First-principles data

Tl2Mg13Cd4Te18 [Pmm2] by DFT (r2SCAN) → average volume per atom 34.4 Å3/atom
Ca2Y2Te5 [P-3m1] by G0W0@r2SCAN (with r2SCAN's spin-orbit coupling added) → calculated G0W0+SOC direct band gap 2.82 eV, calculated difference between the direct and fundamental band gaps (G0W0+SOC) 0.67 eV
Mn3TiN4 [Pm-3m] by DFT (r2SCAN) → average volume per atom 9.3 Å3/atom
ThPt12(321) [I4/mmm] by DFT-PBEsol → specific surface energy 1.71 J/m2
FeGa(AsO4)2 [I-4], species: O2 by r2SCAN+U → reaction energy for O2 evolution 3.12 eV per molecule, mass of O2 liberated in step 1 per unit mass of starting material 2.4 %
CsMo30Sb12P24 [Pmm2] by r2SCAN+rVV10, for its lowest face → specific surface energy 0.16 J/m2, Φ 2.59 eV
Nd2Te3O12 [P-3m1] by DFT (r2SCAN) → crystallographic density Dx 5.09 g/cc, ΔE vs. competing phases 13 meV/atom
BiInTe2 [Fd-3m] by r2SCAN+rVV10 (remark: without spin-orbit coupling) → calculated band gap Eg 0.00 eV